Calculated properties

DFT-r2SCAN predicts that a (110)-oriented LiIn surface in Fd-3m has an E_vac − EF of 4.07 eV.
G0W0 with the Wannier-Mott model (from r²SCAN) gives ordered Cd0.75Zn0.25S in P-43m (remark: with the binding by the Wannier-Mott model) a calculated optical energy gap from BSE on top of G0W0 of 2.49 eV and a lowest G₀W₀-BSE excitation energy at Q = 0 of 2.49 eV.
DFT-HSE06 predicts that CaFe2I8 in C2/m has a calculated Eg^dir of 2.38 eV and a calculated Eg (with SOC) of 2.13 eV.
DFT-r2SCAN predicts that Fe4Ir3 in C2/m has a ρ_calc of 14.35 g/cm3, a formation energy with respect to competing phases of 118 meV per atom, a cohesion energy of 5.79 eV per atom and a N(EF) of 0.77 per eV per atom.
DFT-r2SCAN gives YCuSe2 in P2_1/c a magnetization M of 0.00 μB per atom.
DFT-r2SCAN predicts that ordered Sr0.25Ca0.75MgSi2O6 in P2 has a ρ_calc of 3.41 g/cm3, a formation energy with respect to competing phases of 2 meV per atom and a cohesion energy of 6.20 eV per atom.
band alignment in G0W0 (on r²SCAN's bands) predicts that the (0001) surface of Cs3ScV2O8 in P-3m1 (atoms: as cut) has a G₀W₀ ionisation potential (IP) of 5.83 eV and an EA (G0W0) of 0.30 eV.
DFT-r2SCAN gives a (113)-oriented Cu15Zn4In surface in P4/mmm a surface energy per unit area of 1.43 J m-2.
r²SCAN+rVV10 gives Rb3InAs2 in Ibam a shear modulus G of 9 GPa and an elastic modulus of 24 GPa.
DFT-r2SCAN gives the (112) surface of Ag3BeTe4 in I-42m a surface energy per unit area of 0.14 J m-2.
a hydrogen-like model (on r²SCAN's band mass) gives interstitial I in CuHg2AlSe4 in I-4 (remark: a hydrogen-like estimate) a donor ionisation energy (EC − ED) of 0.00 eV and a depth of the defect's deepest level from the nearer band edge of 0.00 eV.
HSE06+D3 predicts that Ag3InAl2Te6 in I-4 has a magnetization M of 0.00 μB per atom.
DFT-r2SCAN gives NaTlBaO3 in Cmcm an E_form of -1.59 eV per atom.
HSE06 with spin-orbit coupling where it matters, at 300 K gives zinc-blende InAs a m*_DOS,h (HSE06) of 0.63 m_0.
DFT-r2SCAN predicts that NbPt3 in Pmmn has a ρ_calc of 18.00 g/cm3, a formation energy with respect to competing phases of -77 meV per atom, a cohesion energy of 6.57 eV per atom and a N(EF) of 0.56 per eV per atom.
DFT-r2SCAN gives a (203)-oriented V32N3 surface in P2/m an E_vac − EF of 3.74 eV.
DFT-r2SCAN gives a (101)-oriented La3BiCu2O8 surface in P4mm a surface energy per unit area of 0.91 J m-2.
DFT-r2SCAN predicts that NaSr3Be3(BO3)3F4 in R3m has a ρ_calc of 3.52 g/cm3, a formation energy with respect to competing phases of 44 meV per atom and a cohesion energy of 6.01 eV per atom.
RPBE predicts that a (010)-oriented Hf2Zr3N4 surface in C2/m (slab: large) has a CO adsorption energy (RPBE) of -2.927 eV.
DFT-r2SCAN gives CeCoIn5 in P4/mmm a maximum local moment m_max of 1.06 Bohr magnetons, a μ0M of 0.00 T and a modulus of the electron spin polarization P(EF) of 0.00 %.
HSE06+D3 gives LaGaSe2 in Cmcm a calculated bandgap energy of 0.00 eV.
DFT-HSE06 predicts that In4Sn3O12 in P-1 has a calculated bandgap energy of 2.76 eV. Measurements on In4Sn3O12 (R-3) find an optical gap of 3.5 eV (rough estimate from transmission spectrum, degenerate n-type sputtered film, optical transmission).
DFT-r2SCAN gives Sm3Co2Ge3 in Cmcm a shear modulus G of 56 GPa and an elastic modulus of 138 GPa.
DFT-r2SCAN predicts that MgGa2O4 in P2_1/c has a bulk modulus B0 of 93 GPa. As measured, MgGa2O4 (spinel, Fd-3m) has a bulk modulus of 192 GPa (single crystal, 298 K, derived from measured elastic stiffnesses).